When zinc-site silver next to zinc-site lithium in zincite (ZnO) (0 charge state, spin-1, near-Cs symmetry) is calculated with r²SCAN on HSE06 geometries, the summed spin population Σρ(Ag) is 0.53 electrons, the summed spin population Σρ(Li) is 0.00 electrons, the summed spin population Σρ(O) is 1.34 electrons and the summed spin population Σρ(Zn) is 0.12 electrons.

When Sr-Nb co-doped m-ZrO2 (P21/c), 3.12 cat% Sr and 6.25 cat% Nb (fully relaxed Zr29Nb2SrO64 supercell, one special quasi-random structure) is calculated with DFT-PBEsol (remark: not checked against measurements), the calculated electronic band gap (counting any defect levels) is 3.1 eV.

When a top La atom (originally bonded to 8 Cl) carrying 2 tfac (the surface has 2 Cl fewer; tfac = trifluoroacetylacetonate) on LaCl3(10-10) (surface area of 1.96 nm² per cell) is calculated with r²SCAN+rVV10, the Bader atomic charge of La is 2.21 e, the net Bader charge of all ligands is -1.50 e, the outward movement of the La atom is 0.12 Å, the shortest bond distance from the La atom to the surface is 2.92 Å and the number of bonds anchoring the lanthanum atom to the surface that remain is 6.

When a surface Hf atom (bonded to 6 O, and to O of the adsorbate; 1.1 Å below the adsorbate-free surface's top heavy atom) beside intact adsorbed N2O on clean (001)-oriented monoclinic HfO2 surface (adsorption density 0.95 nm⁻²) is calculated with r²SCAN ΔSCF on r²SCAN+rVV10 geometries (remark: its lab check passed, but had no case like this; the surface is metastable, as it has a lower form; its calibration, in a metal, may not carry over; less sure for a transition metal in a compound), the Hf 4f7/2 BE (vs. E_vac of the adsorbate-free surface, one-point calibration to experiment) is 22.30 eV.

We ran r²SCAN ΔSCF on r²SCAN+rVV10 geometries on a C atom (in C4F3; bonded to C and F, and to O of the surface; C-C 1.34 Å, C-F 1.36 Å, C-surface O 1.26 Å) of reacted hexafluorobutadiene (split into 3 × F (on La) and C4F3 (on La and O)) on adsorbate-free hexagonal La2O3(0001) (adsorption density 0.83 nm⁻²) (remark: not checked against measurements; other products may be lower; a little less sure, as it converged slowly) and found that its ΔBE(C 1s) vs. C bonded to 2 F and C in C4F6(g) is -2.27 eV and its C 1s final-state shift vs. C with 2 F and one C as nearest neighbors in C4F6 vapor is -1.16 eV.

When a superlattice of alternating (110) layers of perovskite SrTiO3 and CaTiO3 (1 and 3 cation planes in turn, stress-free, space group Pcc2) is calculated with r²SCAN+rVV10 (remark: not checked against measurements), the effective number of nearest neighbors around Ca is 7.8, the maximum displacement d_max of Ca from its ideal site is 0.42 Å, the average distance from Ti to its bonded neighbors is 1.941 Å, the d_min of Ti bonds is 1.829 Å, the effective number of nearest neighbors around Ti is 5.7 and the maximum displacement d_max of Ti from its ideal site is 0.16 Å.

We ran LDA on r²SCAN+rVV10 geometries on a shorted capacitor of polar (Pca21) ZrO2 (001) between Re(0001) electrodes (8 cation planes thick, hcp Re strained to fit the film, abrupt single-domain model, polarization counted from cubic fluorite) (remark: the same calculation in HSE06 missed its lab check; the electrode is strained by up to 6.0%) and found that its n-type Schottky barrier with polarisation pointing away from the interface is 1.15 eV, its Φn (P pointing toward the interface) is 1.96 eV, its EF − EV at the interface that the polarisation points away from is 2.69 eV and its hole barrier Φh at the interface with positive bound polarization charge is 1.88 eV.

We ran DD-PBE0 on r²SCAN geometries on an added Ag atom in a-HfSiO4 (net charge 0, mean of the cells) (remark: not checked against measurements; a learned potential made the glass; charge or spin leaves the guest in some cells) and found that its energy barrier to migrate 10 Å from the most stable site is 1.23 eV.